Calculated properties

m-ZrO$_{2}$($\bar{1}$11) hydroxylated with 4.5 bridging OH nm⁻², MoO2Cl2 adsorbed on a full inhibitor layer of butylphosphonic acid (bound by BuPO3H2 + OH* → PC4H10O3* + H2O; 4.5 per nm²), less one molecule per cell,, 1.33 nm² surface unit cell | HSE06-D3(BJ)//r²SCAN+rVV10 (remark: not checked against measurements; includes a rearrangement of the surface; the reference layer relaxed to a lower form) | molecular adsorption energy (negative if bound) -1.02 eV
amorphous SiO$_{2}$ surface with an OH density of 4.1 nm⁻², bis(ethylcyclopentadienyl)ruthenium adsorbed on a full inhibitor layer of dichlorodimethylsilane (bound by SiMe2Cl2 + H* → SiC2H6Cl* + HCl; 2.8 per nm²), less one molecule per cell,, 1.45 nm² surface unit cell | r²SCAN+rVV10 (remark: not checked against measurements; one patch of a glass that a learned potential made; the slab has a lower form) | molecular adsorption energy (negative if bound) -0.84 eV
amorphous Al$_{2}$O$_{3}$ surface with an OH density of 7.2 nm⁻², HfCl4 adsorbed on a full inhibitor layer of (dimethylamino)trimethylsilane (bound by SiMe3(NMe2) + H* → SiC3H9* + C2H7N; 2.7 per nm²), 1.11 nm² surface unit cell | r²SCAN+rVV10 (remark: not checked against measurements; one patch of a glass that a learned potential made; the slab has a lower form) | molecular adsorption energy (negative if bound) -0.77 eV
bare W(110), (cyclopentadienyl)tris(dimethylamido)hafnium adsorbed on a full inhibitor layer of butanal (bound by butanal → C4H7O* + ½ H2; 4.0 per nm²), 1.48 nm² cell | rev-vdW-DF2//r²SCAN+rVV10 (remark: not checked against measurements) | molecular adsorption energy (negative if bound) -0.55 eV
amorphous HfO$_{2}$ surface with an OH density of 6.7 nm⁻², bis(ethylcyclopentadienyl)ruthenium adsorbed on a full inhibitor layer of acetic acid (bound by AcOH + OH* → C2H3O2* + H2O; 6.7 per nm²), 1.19 nm² surface unit cell | ωB97M-V//r²SCAN+rVV10 (remark: not checked against measurements; one patch of a glass that a learned potential made) | molecular adsorption energy (negative if bound) -0.87 eV
bare TiC(100), HfCl4 adsorbed on a full inhibitor layer of butanethiol (bound by BuSH → C4H9S* + H*; 2.5 per nm²), less one molecule per cell,, 1.21 nm² cell | optB88-vdW//r²SCAN+rVV10 (remark: not checked against measurements) | molecular adsorption energy (negative if bound) -2.86 eV
clean (0001) facet of Ru, 3-hexyne adsorbed, 1.01 nm² surface unit cell | rev-vdW-DF2//r²SCAN+rVV10 (remark: this method missed its lab check on desorption) | molecular adsorption energy (negative if bound) -3.21 eV
AlN(0001), with NH2 on three in four of the top Al atoms and NH3 on the rest, carrying the product of N-H* + MoF6 → N-MoF5* + HF, H2 adsorbed, 1.00 nm² cell | HSE06-D3(BJ)//r²SCAN+rVV10 (remark: not checked against measurements; the polar slab has an unscreened field; the precursor's own reaction is doubtful; the reference surface relaxed to a lower form) | molecular adsorption energy (negative if bound) -0.11 eV
amorphous Si3N4 with 4.3 NH2 and 4.3 NH per nm², triethylaluminium adsorbed, 1.16 nm² cell | optB88-vdW//r²SCAN+rVV10 (remark: not checked against measurements; one patch of a glass that a learned potential made; the slab has a lower form) | molecular adsorption energy (negative if bound) -1.88 eV
clean (111) facet of Pt, tricarbonyl(trimethylenemethane)ruthenium adsorbed on a full inhibitor layer of acetylacetone (enol) (bound by Hacac → C5H7O2* + ½ H2; 2.4 per nm²), 1.67 nm² surface unit cell | optB88-vdW//r²SCAN+rVV10 (remark: not checked against measurements) | molecular adsorption energy (negative if bound) -0.80 eV
O-terminated TiN(111) with 1 ML O on the sites of the next N layer and H on 1/3 of the O atoms, MoF6 adsorbed, 0.93 nm² surface unit cell | optB88-vdW//r²SCAN+rVV10 (remark: not checked against measurements; includes a rearrangement of the surface) | molecular adsorption energy (negative if bound) -1.85 eV
clean (111) facet of Cu, tricarbonyl(trimethylenemethane)ruthenium adsorbed on a full inhibitor layer of butanethiol (bound by BuSH → C4H9S* + ½ H2; 6.1 per nm²), less one molecule per cell,, 1.48 nm² surface unit cell | r²SCAN+rVV10 (remark: not checked against measurements) | molecular adsorption energy (negative if bound) -0.56 eV
clean (110) facet of Mo, Mo(CO)6 adsorbed on a full inhibitor layer of benzotriazole (bound by benzotriazole → C6H5N3*; 2.0 per nm²), 1.54 nm² surface unit cell | optB88-vdW//r²SCAN+rVV10 (remark: not checked against measurements) | molecular adsorption energy (negative if bound) -0.70 eV
a-Si$_{2}$N$_{2}$O with NH$_{2}$, OH and NH surface densities of 1.7, 3.4 and 3.4 nm⁻², tetrakis(ethylmethylamido)hafnium adsorbed, 1.18 nm² surface unit cell | rev-vdW-DF2//r²SCAN+rVV10 (remark: not checked against measurements; crowded by its periodic images; one patch of a glass that a learned potential made; the slab has a lower form) | molecular adsorption energy (negative if bound) -1.14 eV
amorphous TiO$_{2}$ surface with an OH density of 4.1 nm⁻², tetrakis(dimethylamido)hafnium adsorbed on a full inhibitor layer of butylphosphonic acid (bound by BuPO3H2 + OH* → PC4H10O3* + H2O; 3.4 per nm²), less one molecule per cell,, 1.46 nm² surface unit cell | optB88-vdW//r²SCAN+rVV10 (remark: not checked against measurements; a better pose may have been missed; one patch of a glass that a learned potential made; the adsorbed precursor has a lower state, perhaps behind a barrier; the reference layer relaxed to a lower form) | molecular adsorption energy (negative if bound) -1.02 eV
bare TiSi$_{2}$ (C54) (001), HfCl4 adsorbed on a full inhibitor layer of (dimethylamino)trimethylsilane (bound by SiMe3(NMe2) → SiC3H9* + C2H6N*; 1.3 per nm²), 1.57 nm² surface unit cell | r²SCAN+rVV10 (remark: not checked against measurements; it binds more strongly between the inhibitors; the slab has a lower form) | molecular adsorption energy (negative if bound) -0.66 eV
Ge(100)-(2×1):H with one H per dimer atom, SiH2Cl2 adsorbed, 1.28 nm² surface unit cell | optB88-vdW//r²SCAN+rVV10 (remark: not checked against measurements) | molecular adsorption energy (negative if bound) -0.37 eV
amorphous Ta$_{2}$O$_{5}$ surface with an OH density of 4.7 nm⁻², H2 adsorbed on a full inhibitor layer of butylphosphonic acid (bound by BuPO3H2 + OH* → PC4H10O3* + H2O; 4.7 per nm²), 1.27 nm² surface unit cell | ωB97M-V//r²SCAN+rVV10 (remark: r2SCAN+rVV10 missed its lab check on layers' densities and losses; one patch of a glass that a learned potential made; the reference surface relaxed to a lower form; the slab has a lower form) | molecular adsorption energy (negative if bound) -0.19 eV
Si(100)-(2×1), with one H on each dimer atom, MoCl5 adsorbed, 1.18 nm² cell | rev-vdW-DF2//r²SCAN+rVV10 (remark: not checked against measurements) | molecular adsorption energy (negative if bound) -0.72 eV
clean (0001) facet of Co, HfCl4 adsorbed, 0.84 nm² surface unit cell | rev-vdW-DF2//r²SCAN+rVV10 (remark: this method missed its lab check on desorption) | molecular adsorption energy (negative if bound) -1.86 eV
hydrogen-passivated Si$_{0.5}$Ge$_{0.5}$(100)-(2×1) surface with a single H on every dimer atom, tetrakis(dimethylamido)hafnium adsorbed, 1.22 nm² surface unit cell | optB88-vdW//r²SCAN+rVV10 (remark: not checked against measurements; one random arrangement of the alloy) | molecular adsorption energy (negative if bound) -0.87 eV
amorphous WO3 with 4.1 OH per nm² (a model of tungsten's native oxide), tetrakis(dimethylamido)hafnium adsorbed on a full inhibitor layer of (dimethylamino)trimethylsilane (bound by SiMe3(NMe2) + H* → SiC3H9* + C2H7N; 2.7 per nm²), 1.46 nm² cell | optB88-vdW//r²SCAN+rVV10 (remark: not checked against measurements; one patch of a glass that a learned potential made) | molecular adsorption energy (negative if bound) -0.92 eV
clean (111) facet of Ir, (dimethylamino)trimethylsilane adsorbed, 1.02 nm² surface unit cell | r²SCAN+rVV10 | molecular adsorption energy (negative if bound) -1.42 eV